First-principles data

With GGA-PBEsol, we obtain for Y2Ni2Te (space group No. 187) (remark: doubtful: two programs disagree under PBEsol) a ħω_p,c of 2.327 eV. Calculations on Sr2RhAl (space group No. 160) with r²SCAN (remark: doubtful) yield a ħω_p,c of 2.992 eV. With GGA-PBEsol, we obtain for SrAu2Sn2 (space group No. 139) (lattice fixed to that of SrAu2Al2) (remark: doubtful) a ħω_p,c of 5.200 eV. With GGA-PBEsol, we obtain for Ti2Mo2Rh (space group No. 139) (remark: doubtful) a ħω_p,c of 2.496 eV and a c-axis resistivity scaling figure of merit (ρ0λ) of 48.48 10⁻¹⁶ Ω m². With GGA-PBEsol, we obtain for SrLaAg2Sb2 (space group No. 164) (remark: doubtful) a ħω_p,c of 1.586 eV and a c-axis resistivity scaling figure of merit (ρ0λ) of 70.66 10⁻¹⁶ Ω m². Calculations on Ti3Au2Ga (space group No. 123) (lattice fixed to that of Ti3Pt2Ga) with r²SCAN (remark: doubtful) yield a ħω_p,c of 3.285 eV. Calculations on ZrNbSe4 (space group I-4m2) (-1.5% uniaxial strain along [001], other dimensions held) with GGA-PBEsol (remark: doubtful) yield a ħω_p,c of 2.530 eV. Calculations on Ta (space group Im-3m) (+2% uniaxial strain along [001], other dimensions held) with LDA yield a ħω_p,c of 8.645 eV, a product of resistivity and electron mean free path, averaged over directions of 4.269 10⁻¹⁶ Ω m², a bulk resistivity × MFP, basal plane of 4.207 10⁻¹⁶ Ω m² and a c-axis resistivity scaling figure of merit (ρ0λ) of 4.401 10⁻¹⁶ Ω m². As measured, unstrained Ta (Im-3m) has a plasma energy of 6.2 eV. Calculations on D022 MoNi3 (space group I4/mmm) with GGA-PBEsol (remark: doubtful) yield a ħω_p,c of 2.498 eV. With r²SCAN, we obtain for LaZnGa3 (space group No. 107) (remark: doubtful) a ħω_p,c of 2.861 eV. With GGA-PBEsol, we obtain for MoCu2Ag (space group P4/mmm) (on the lattice of MoPt2Ag) (remark: doubtful) a ħω_p,c of 3.626 eV. With GGA-PBEsol, we obtain for Y2ZnAl (space group No. 123) a ħω_p,c of 3.136 eV, a product of resistivity and electron mean free path, averaged over directions of 19.63 10⁻¹⁶ Ω m², a bulk resistivity × MFP, basal plane of 17.93 10⁻¹⁶ Ω m², a c-axis resistivity scaling figure of merit (ρ0λ) of 24.23 10⁻¹⁶ Ω m², an E − E(Fm-3m) of -4.89 meV/atom and a Hill-averaged Poisson ratio of 0.248. With GGA-PBEsol, we obtain for Hf2PtAu (space group Cmmm) (remark: doubtful: it relaxed to a cell whose proportions differ from the given one's by over 8%) a ħω_p,c of 6.091 eV, a product of resistivity and electron mean free path, averaged over directions of 7.868 10⁻¹⁶ Ω m², a bulk resistivity × MFP, basal plane of 8.486 10⁻¹⁶ Ω m², a c-axis resistivity scaling figure of merit (ρ0λ) of 6.867 10⁻¹⁶ Ω m², a Hill-averaged Poisson ratio of 0.432 and a polycrystalline P-wave velocity of 3.535 km/s. Calculations on V4Pt (space group R-3m) with r²SCAN (remark: doubtful) yield a ħω_p,c of 4.579 eV. Calculations on MoAgNi2 (space group No. 139) with r²SCAN (remark: doubtful) yield a ħω_p,c of 3.465 eV. Calculations on BaScSb (space group No. 129) with GGA-PBEsol (remark: doubtful) yield a ħω_p,c of 1.561 eV. Calculations on BaSrPtSi (space group No. 160) with GGA-PBEsol (remark: doubtful: two programs disagree under PBEsol) yield a ħω_p,c of 0.931 eV and a c-axis resistivity scaling figure of merit (ρ0λ) of 126.8 10⁻¹⁶ Ω m². With GGA-PBEsol, we obtain for Zr2VC2N (space group No. 139) a ħω_p,c of 5.634 eV, a product of resistivity and electron mean free path, averaged over directions of 9.658 10⁻¹⁶ Ω m², a bulk resistivity × MFP, basal plane of 10.17 10⁻¹⁶ Ω m², a c-axis resistivity scaling figure of merit (ρ0λ) of 8.780 10⁻¹⁶ Ω m², a Hill-averaged Poisson ratio of 0.218 and a polycrystalline P-wave velocity of 8.511 km/s. Calculations on SrPdZn2 (space group R3m) with r²SCAN (remark: doubtful) yield a ħω_p,c of 3.390 eV and a c-axis resistivity scaling figure of merit (ρ0λ) of 25.67 10⁻¹⁶ Ω m². Calculations on MoAgPt (space group No. 107) with GGA-PBEsol (remark: doubtful) yield a ħω_p,c of 4.622 eV.